Calculated properties

Q: What does r2SCAN meta-GGA give for RbCaI3 [Pnma]?
A: The cell volume per atom is 42.6 Å³/atom.

Q: What does r2SCAN+rVV10 give for AgCuZnGeTe$_4$ [I$\bar{4}$]?
A: The formation energy is -0.17 eV/atom.

Task: estimate the r2SCAN meta-GGA result for Ag2HgGeSe2S2 [C2].
Answer: D$_{calc}$ 5.99 g cm⁻³, signed distance to the hull of all other phases (positive above) 12 meV atom⁻¹ and E$_{coh}$ per atom 2.90 eV/atom

Task: estimate the r2SCAN+rVV10 result for ordered In$_{0.5}$Ga$_{0.5}$As$_{0.5}$P$_{0.5}$ [R3m].
Answer: formation energy -0.35 eV/atom

Q: What does r2SCAN meta-GGA give for the (11$\bar{2}$3) surface of cobalt manganese nitride (CoMnN$_2$) [R$\bar{3}$m]?
A: The surface energy per unit area is 2.00 J m⁻².

Q: What does r2SCAN+U give for Ni$_3$Mo$_2$O$_8$(TeO$_3$) [C2/m]?
A: The compression modulus is 106 GPa.

Task: estimate the r2SCAN meta-GGA result for the (0 3 1) ordered Ba$_{0.75}$Sr$_{0.25}$O surface [Amm2].
Answer: surface energy per unit area 0.58 J m⁻²

Q: What does HSE06 hybrid DFT give for potassium mercury selenide (K$_2$HgSe$_2$) [I4/mmm]?
A: The theoretical smallest direct gap is 2.64 eV.